formula & case & method & remark & result \\
\hline
bare W(110) & ordered monolayer of the phosphonic acid C8H19O3P (R-PO(OH)2 → RPO3* + H2, R = octyl), 3.54 molecules per nm², 1 per cell & BEEF-vdW on rev-vdW-DF2 geometries & not checked against measurements & monolayer formation energy per molecule from the uncoated substrate and the vapor (negative values favorable) -3.51 eV; substrate workfunction (WF) before SAM deposition 5.06 eV \\
clean Ru(0001) & ordered monolayer of the carboxylic acid C7H6O2 (R-COOH → RCOO* + ½ H2, R = phenyl), 2-molecule cell, 3.97 molecules/nm² & BEEF-vdW on rev-vdW-DF2 geometries & not checked against measurements & monolayer formation energy per molecule from the uncoated substrate and the vapor (negative values favorable) -1.32 eV; substrate workfunction (WF) before SAM deposition 5.23 eV \\
clean Cu(111) & ordered monolayer of the thiol C18H38S (R-SH → RS* + ½ H2, R = octadecyl), 1-molecule cell, 3.64 molecules/nm² & rev-vdW-DF2 & not checked against measurements; without the metal adatoms that real thiolates bind & monolayer formation energy per molecule from the uncoated substrate and the vapor (negative values favorable) -2.58 eV; SAM formation energy per area vs the unfunctionalized surface and gas-phase precursor (favorable when negative) -9.4 eV/nm² \\
hydroxylated α-Al2O3(0001) surface with 15.3 bridging OH groups per nm² & ordered monolayer of the silanetriol C12H12O3Si (O-H* + R-Si(OH)3 → O-Si(OH)2R* + H2O, R = biphenyl-4-yl), 2-molecule cell, 3.41 molecules/nm² & optB88-vdW on rev-vdW-DF2 geometries & not checked against measurements; the silanes aren't cross-linked & monolayer formation energy per molecule from the uncoated substrate and the vapor (negative values favorable) -1.13 eV \\
bare monoclinic HfO2(001) & ordered monolayer of the phosphonic acid C10H6F17O3P (R-PO(OH)2 → RPO3H* + H*, R = 1H,1H,2H,2H-perfluorodecyl, H* on a surface anion), 2.53 molecules per nm², 2 per cell & BEEF-vdW on rev-vdW-DF2 geometries & not checked against measurements; protons moved, so the layer isn't quite the equation's product; includes a rearrangement of the surface & monolayer formation energy per molecule from the uncoated substrate and the vapor (negative values favorable) -3.73 eV \\
clean Co(0001) & ordered monolayer of the phosphonic acid C11H23O3P (R-PO(OH)2 → RPO3H* + ½ H2, R = undec-10-enyl), 1-molecule cell, 4.76 molecules/nm² & rev-vdW-DF2 & not checked against measurements & monolayer formation energy per molecule from the uncoated substrate and the vapor (negative values favorable) -2.52 eV; SAM formation energy per area vs the unfunctionalized surface and gas-phase precursor (favorable when negative) -12.0 eV/nm²; substrate workfunction (WF) before SAM deposition 5.23 eV \\
(0001)-oriented alpha-quartz SiO2 substrate with 9.7 geminal surface hydroxyls per nm² & ordered monolayer of the aminosilane C15H35NOSi (O-H* + R-SiMe2(NMe2) → O-SiMe2R* + HNMe2, R = 11-hydroxyundecyl), 2-molecule cell, 3.25 molecules/nm² & rev-vdW-DF2 & not checked against measurements & monolayer formation energy per molecule from the uncoated substrate and the vapor (negative values favorable) -1.04 eV; SAM formation energy per area vs the unfunctionalized surface and gas-phase precursor (favorable when negative) -3.4 eV/nm² \\
clean Mo(110) & ordered monolayer of the phosphonic acid C6H7O3P (R-PO(OH)2 → RPO3* + H2, R = phenyl), 2-molecule cell, 4.77 molecules/nm² & rev-vdW-DF2 & not checked against measurements & monolayer formation energy per molecule from the uncoated substrate and the vapor (negative values favorable) -3.26 eV; SAM formation energy per area vs the unfunctionalized surface and gas-phase precursor (favorable when negative) -15.5 eV/nm²; substrate workfunction (WF) before SAM deposition 4.84 eV \\
(001) face of bare monoclinic WO3 & ordered monolayer of the carboxylic acid C13H26O2 (R-COOH → RCOO* + H*, R = dodecyl, H* on a surface anion), 1-molecule cell, 1.84 molecules/nm² & r2SCAN+rVV10 on rev-vdW-DF2 geometries & not checked against measurements; protons moved, so the layer isn't quite the equation's product & monolayer formation energy per molecule from the uncoated substrate and the vapor (negative values favorable) -2.22 eV \\
bare wurtzite ZnO(10-10) & ordered monolayer of the thiol C18H38S (R-SH → RS* + H*, R = octadecyl, H* on a surface anion), 3-molecule cell, 4.47 molecules/nm² & r2SCAN+rVV10 on rev-vdW-DF2 geometries & not checked against measurements & monolayer formation energy per molecule from the uncoated substrate and the vapor (negative values favorable) -3.35 eV \\
bare Cu2O(111) & ordered monolayer of the phosphonic acid C11H23O3P (R-PO(OH)2 → RPO3H* + H*, R = undec-10-enyl, H* on a surface anion), 4.84 molecules per nm², 3 per cell & BEEF-vdW on rev-vdW-DF2 geometries & not checked against measurements; a non-stoichiometric surface may be more stable; not every molecule is bonded to the surface; protons moved, so the layer isn't quite the equation's product; includes a rearrangement of the surface & monolayer formation energy per molecule from the uncoated substrate and the vapor (negative values favorable) -2.08 eV \\
bare anatase TiO2(101) & ordered monolayer of the sulfonic acid C18H38O3S (R-SO3H → RSO3* + H*, R = octadecyl, H* on a surface anion), 3.45 molecules per nm², 2 per cell & r2SCAN+rVV10 on rev-vdW-DF2 geometries & not checked against measurements & monolayer formation energy per molecule from the uncoated substrate and the vapor (negative values favorable) -3.38 eV \\
bare TiN(100) & ordered monolayer of the thiol C2H6S (R-SH → RS* + ½ H2, R = ethyl), 4.48 molecules per nm², 2 per cell & BEEF-vdW on rev-vdW-DF2 geometries & not checked against measurements & monolayer formation energy per molecule from the uncoated substrate and the vapor (negative values favorable) -0.96 eV; substrate workfunction (WF) before SAM deposition 3.14 eV \\